Computed values

Within r2SCAN, an O vacancy with added 2 H near the interface of amorphous Al2O3 on amorphous InGaZnO4 (2.0 Å into the amorphous Al2O3 from interface 1) (remark: one site in one model; shallow levels aren't counted; the passivant doesn't stay bonded at the defect; includes a wider rearrangement of the stack; its depth differs with its charge) is found to have a stable defect charge from VBM to CBM of amorphous InGaZnO4 of 4 e.

oxygen vacancy (V_O) close to the interface between amorphous HfO2 and amorphous InGaZnO4 (4.1 Å into the amorphous InGaZnO4 from interface 2, at a site bonded to 1 Ga + 3 In) was studied in HISS (remark: one site in one model; shallow levels aren't counted; the defect moves or rebonds away from this site; a nearby site is lower; a lower state of another sort isn't counted; a lower structure may be missing), where its stable defect charge from VBM to CBM of amorphous InGaZnO4 equals 2 e.

an O vacancy with added H and F near the interface of amorphous SiO2 on amorphous InGaZnO4 (5.6 Å into the amorphous SiO2 from interface 1) was studied in HSE06 (remark: one site in one model; shallow levels aren't counted), where its stable defect charge from VBM to CBM of amorphous InGaZnO4 equals 2 e.